NaLi2LaP2 [P-3m1], (10-10) surface, 11.1 Å film by MS1 => conduction band minimum below the vacuum level 3.00 eV
tetragonal H3NaO3Zn [P42bc], (110) facet, d_slab = 7.6 Å by MS-PBEl => conduction band minimum below the vacuum level 2.54 eV
In2S2Se, 2D slab by BEEF-vdW => conduction band minimum below the vacuum level 6.06 eV
monoclinic AgBaLaS3 [P21/m], (010) facet, d_slab = 6.4 Å by r²SCAN => conduction band minimum below the vacuum level 2.60 eV